CuV$_5$O$_{12}$ (C2) by PBEsol+U => ε(0) 14.6
W$_3$MoTe$_8$ (P$\bar{6}$m2) by r2SCAN with spin–orbit coupling (remark: The undoped crystal's own electrons and holes change the coefficient by 10 μV/K or more up to 10¹⁸ per cm³ at 600 K and up to 10¹⁹ at 900 K, and the second set's often at heavier doping and lower temperature too. Those values hang on the gap, and on giving electrons and holes the same relaxation time. r2SCAN usually makes a gap too narrow) => S (undoped, 600 K) 22 μV K⁻¹, S (undoped, 900 K) -11 μV K⁻¹
RbCuPdSe5 (P21/m) by r2SCAN with spin–orbit coupling (remark: The undoped crystal's own electrons and holes change the coefficient by 10 μV/K or more up to 10¹⁸ per cm³ at 900 K, and the second set's often at heavier doping and lower temperature too. Those values hang on the gap, and on giving electrons and holes the same relaxation time. r2SCAN usually makes a gap too narrow. HSE06 gives these bands a gap of 1.75 eV) => S (undoped, 600 K) -48 μV K⁻¹, S (undoped, 900 K) -94 μV K⁻¹
Li$_2$CuP$_2$O$_7$ (C2/c) by r2SCAN => r.m.s. amplitude of vibration of lithium parallel to the a axis at 298 K 0.096 Å, rms vibrational amplitude of Li in the b direction at 298 K 0.118 Å, rms displacement of Li along c at 298 K 0.125 Å, r.m.s. amplitude of vibration of copper parallel to the a axis at 298 K 0.081 Å, rms vibrational amplitude of Cu in the b direction at 298 K 0.111 Å, rms displacement of Cu along c at 298 K 0.105 Å